Computed values

| Compound | Symmetry | Functional | Remark | E_form [eV/atom] | experimental value |
|---|---|---|---|---|---|
| trigonal WV3N4 | P3m1 | PBEsol | - | -0.8 | - |
| orthorhombic Ga3AlPBi3 | Amm2 | LDA | doubtful: it includes the strain energy of another functional's geometry | 0.0 | - |
| ZrAuAl2 | P4/mmm | HSE06 | - | -0.6 | - |
| trigonal RbSnInCl6 | P312 | WC | - | -1.3 | - |
| hexagonal ZrCuSn | P63/mmc | HSE06 | doubtful: it includes the strain energy of another functional's geometry | -0.5 | - |
| tetragonal Pd8Al | I4/mmm | PBEsol | - | -0.3 | - |
| orthorhombic TiCoIrAl | Pmmm | LDA | doubtful: it includes the strain energy of another functional's geometry | -0.8 | - |
| monoclinic BaSrLa2F10 | C2 | SevenNet-l3i5 (machine-learned potential) | - | -4.1 | - |
| monoclinic Fe2Pd3Ni | C2/m | PET-OMat-S (machine-learned potential) | - | -0.1 | - |
| monoclinic CoTlSi | P21/m | optB86b-vdW | doubtful: it relaxed to a cell whose proportions differ from the given one's by over 8% | 0.0 | - |
| SrAgZn2In | Imm2 | PBEsol | - | -0.2 | - |
| ZnHfN2 | R-3m | HSE06 | - | -1.0 | - |
| Zn3N2 | R-3c | HSE06 | doubtful: it includes the strain energy of another functional's geometry | 0.1 | Zn3N2 (Ia-3): formation enthalpy = -0.0468 eV/atom (298.15 K) |
| tetragonal Ba4AuZn | P4/mmm | PBEsol | - | -0.3 | - |
| monoclinic CdSnZn2Te4 | C2/m | AM05 | doubtful: it includes the strain energy of another functional's geometry | -0.2 | - |
| CdIn3Ga8 | P-4m2 | PBEsol | - | 0.1 | - |